Simulation summary

r2SCAN+rVV10 run on InNaO2 (No. 166) finished: formation energy = -1.93 eV/atom
r2SCAN+D4 run on Li3(OH)2I (Pmmn) finished: formation energy = -1.59 eV/atom
r2SCAN+rVV10 run on Rb2HgF4 (I4/mmm) finished: formation energy = -2.41 eV/atom
r²SCAN run on CaCs2O4Si (No. 62) finished: formation energy = -2.69 eV/atom
GGA-PBEsol run on MgRh4Y (No. 186) finished: formation energy = -0.52 eV/atom
r2SCAN+rVV10 run on β-In2Se3 (No. 166) finished: formation energy = -0.66 eV/atom; vs lab value: In2Se3 (hexagonal): formation enthalpy -343 kJ/mol
r²SCAN run on Cu4NaS4 (No. 164) finished: formation energy = -0.48 eV/atom
GGA-PBEsol run on AgAu3Sc (No. 8) finished: formation energy = -0.53 eV/atom